{"compound": "Au2HgSnS2Te2", "space_group": "Fmm2, no. 42", "method": "r2SCAN+D3(BJ)", "formation enthalpy [eV per atom]": -0.12}
{"compound": "CsCl-type MnPd", "system": "+2.4% biaxial strain parallel to (001)", "method": "HSE06", "remark": "not the ground state; doubtful", "E(ε) − E(0) [meV/atom]": -6.709}
{"compound": "C10H4F3NO2S", "space_group": "P21/c", "method": "HSE06+D3(BJ)", "me* [m_e]": 8.85}
{"compound": "ilmenite-type MnGeO3", "system": "-1.5% biaxial strain parallel to (0001)", "method": "r2SCAN", "strain perpendicular to the (0001) plane [%]": 1.267}
{"compound": "W2MoSiC4", "space_group": "P3m1, no. 156", "system": "-1% biaxial strain parallel to (0001)", "method": "r2SCAN", "cell volume per atom [Å^3/atom]": 11.9}
{"compound": "K2ZnCl2Br2", "space_group": "I4/mmm, no. 139", "method": "r2SCAN", "remark": "doubtful", "mh* (harmonic average over directions) [m_e]": 1.775}
{"compound": "Pb2AlNbO6", "space_group": "Fm-3m, no. 225", "system": "[110] axis strained uniaxially by +2.4%", "method": "r2SCAN", "cell volume per atom [Å^3/atom]": 12.2}
{"compound": "ordered Rb0.5Na0.5TaO3", "space_group": "Amm2, no. 38", "method": "PBEsol", "remark": "doubtful", "mean nearest-neighbor separation [Å]": 2.142}
{"compound": "Na2CaBe2F8", "space_group": "R-3m", "method": "mBJ", "calculated minimum direct energy gap [eV]": 10.10}
{"compound": "C3I3P3", "space_group": "R-3c, no. 167", "system": "3 GPa", "method": "r2SCAN+rVV10", "me* [m_e]": 0.54}
{"compound": "Mg4ScAlO7", "space_group": "P63/mmc, no. 194", "method": "SevenNet-0 (machine-learned potential)", "formation enthalpy [eV per atom]": -2.92}
{"compound": "Cs2LiVI6", "space_group": "P-3m1, no. 164", "method": "WC", "cell volume per atom [Å^3/atom]": 36.1}